First-principles data

Task: estimate the r2SCAN result for Bi2MnSnS6 (C2/m).
Answer: E_f -0.6 eV/atom

Task: estimate the r2SCAN result for Pt3RhO5 (P42/m).
Answer: E_f -0.6 eV/atom

Task: estimate the r2SCAN+rVV10 result for PtCu2P2 (P-1).
Answer: E_f -0.4 eV/atom

Q: What does r2SCAN give for Sr3RuO5 (C2/c)?
A: The E_f is -2.5 eV/atom.

Task: estimate the r2SCAN+rVV10 result for CoTiW2S6 (Cmcm).
Answer: E_f -1.0 eV/atom

Task: estimate the r2SCAN+rVV10 result for Zn2PdIrS5 (P-1).
Answer: E_f -0.6 eV/atom

Task: estimate the HSE06 result for TlMg2OsO6 (R3).
Answer: E_f -1.6 eV/atom

Task: estimate the r2SCAN+U result for ZnCoFe2V2O10 (Pmn21).
Answer: E_f -1.9 eV/atom

Q: What does r2SCAN+rVV10 give for CdAs2 (I4122)?
A: The E_f is -0.1 eV/atom.
Experiment gives it a formation enthalpy of -0.0607 eV/atom (298 K).

Q: What does r2SCAN give for Ta8Zn11 (P-6m2) (no spin)?
A: The E_f is -0.2 eV/atom.

Q: What does r2SCAN+U+rVV10 give for MnFe2O4 (R3m)?
A: The E_f is -1.7 eV/atom.
When MnFe2O4 (cubic, Fd-3m) is measured, the formation enthalpy is -1228.8 kJ/mol, or -1.8194 eV/atom (298 K).

Q: What does r2SCAN+rVV10 give for Mg5CBi2 (Cmcm)?
A: The E_f is -0.1 eV/atom.

Task: estimate the r2SCAN+rVV10 result for RuO4 (I-43m).
Answer: E_f -0.7 eV/atom
Measurements on RuO4 (phase not stated) find a formation enthalpy of -239.3 kJ/mol, or -0.496 eV/atom.

Task: estimate the r2SCAN result for SrTiO (P-1) (no spin).
Answer: E_f -1.9 eV/atom

Q: What does r2SCAN+rVV10 give for MgGaAt5 (P-1)?
A: The E_f is -0.6 eV/atom.

Q: What does r2SCAN give for Cs7(CN)Br6 (R3)?
A: The E_f is -1.7 eV/atom.

Task: estimate the r2SCAN result for La3Y2Si5 (Cmcm).
Answer: E_f -0.8 eV/atom

Task: estimate the r2SCAN result for Ti5Cu8Al3 (Pm-3m).
Answer: E_f -0.3 eV/atom

Q: What does r2SCAN+rVV10 give for NbPTe3Se (C2/c)?
A: The E_f is -0.3 eV/atom.

Q: What does r2SCAN give for MgWAg2 (Pmma)?
A: The E_f is 0.0 eV/atom.

Task: estimate the r2SCAN+rVV10 result for YBi2SbTe6 (P2/m).
Answer: E_f -0.6 eV/atom

Task: estimate the r2SCAN result for Zr2GeO6 (P2/c).
Answer: E_f -3.1 eV/atom

Q: What does r2SCAN give for FeIn4Si5 (P3m1)?
A: The E_f is 0.0 eV/atom.

Task: estimate the r2SCAN result for MgAl3O (P3m1).
Answer: E_f -1.1 eV/atom

Q: What does r2SCAN give for Fe2Al5Ge3 (R-3m)?
A: The E_f is 0.0 eV/atom.

Q: What does r2SCAN+rVV10 give for YAu3P2 (Cm)?
A: The E_f is -0.6 eV/atom.

Q: What does r2SCAN+rVV10 give for LaY4BiO10 (P-1) (no spin)?
A: The E_f is -3.3 eV/atom.

Task: estimate the r2SCANh result for B2O3 (P32).
Answer: E_f -2.5 eV/atom
When B2O3 (amorphous) is measured, the formation enthalpy is -297.6 kcal/mol (298 K, glass).

Q: What does r2SCAN give for Co2Ni (Pnma)?
A: The E_f is 0.0 eV/atom.

Q: What does r2SCAN+rVV10 give for CaSn(CO3)2 (P21/c)?
A: The E_f is -1.9 eV/atom.

Q: What does r2SCAN give for SrAg5Bi3 (P1)?
A: The E_f is -0.2 eV/atom.

Task: estimate the r2SCAN result for BaScP2 (Cmme).
Answer: E_f -1.2 eV/atom